Calculated properties

| Compound | Symmetry | Case | Theory | Remark | Net moment [μB/atom] | observed |
|---|---|---|---|---|---|---|
| monoclinic FeCo4 (001) | C2/m | 5.3-Å-thick slab | DFT-PBE | - | 1.91 | - |
| Ru | - | (10-10) surface slab, about 9 Å thick, with nickel in place of the outermost ruthenium | DFT (LDA) | - | 0.00 | - |
| CuO | - | (101) film, about 8 Å thick, with Se for the outermost O | PBE+U | doubtful: the cells may be in different spin or electronic states, so their differences needn't come from the stated change | 0.00 | - |
| VSnO4 | I41md | - | DFT-r2SCAN | - | 0.17 | - |
| tetragonal Li2MnCoAs2 | P-4m2 | - | DFT (LDA) | doubtful | 0.19 | - |
| RuCo3Ni2 | Pmmm | (110) surface, 8.1 Å film | DFT-r2SCAN | - | 1.40 | - |
| monoclinic CoCu (100) | C2/m | 8.2-Å-thick slab | DFT-PBE | - | 0.84 | - |
| CoPt2Ni | Pmmm | (110) surface, 6.4 Å film | DFT-PBE | - | 0.88 | - |
| NiAl | - | (110) surface slab, about 14 Å thick, with iron in place of the outermost aluminum | vdW-DF-C09 | - | 0.51 | - |
| orthorhombic FeNiB (110) | Fmmm | 7.1-Å-thick slab | DFT-PBEsol | - | 0.71 | - |
| rhombohedral Ce2PAs | R-3m | - | DFT-PBEsol | - | 0.23 | - |
| orthorhombic Co5NiP3 | Amm2 | - | DFT-PBE | - | 0.25 | - |
| ThCo2As2 | - | (100) surface slab, with a thickness of about 8 Å, orientation given in the ordered crystal's own axes | DFT-PBEsol | - | 0.10 | - |
| ScBi2FeO6 | R3 | - | AM05+U | not the ground state | 0.50 | - |
| rhombohedral AuCrO2 (11-20) | R-3m | 9.1-Å-thick slab | DFT-PBE | - | 0.75 | - |
| rhombohedral SbVN2Cl2 | R3m | - | vdW-DF-C09 | - | 0.04 | - |
| orthorhombic MgCuO2 (100) | Pmn21 | 9.9-Å-thick slab | DFT-PBEsol | - | 0.24 | - |
| pyrite-type CoSe2 (001) | - | 8.8-Å-thick slab | DFT-PBEsol | - | 0.14 | - |
| alpha-Co | P63/mmc | - | DFT (LDA) | - | 1.51 | saturation moment per atom 1.7 μB (bulk) |
| monoclinic Pd2Ni3 (100) | C2/m | 7.4-Å-thick slab | DFT-PBE | - | 0.59 | - |
| CdCl2-type CoCl2 | - | - | WC | - | 1.00 | - |
| rhombohedral FePd (11-20) | R-3m | 9.5-Å-thick slab | revPBE | - | 1.66 | - |
| rutile-type MnF2 | - | - | DFT-PBEsol | not the ground state | 1.67 | - |
| CuFeCl4 | C2/m | sheet, 1 layer | rev-vdW-DF2 | - | 0.83 | - |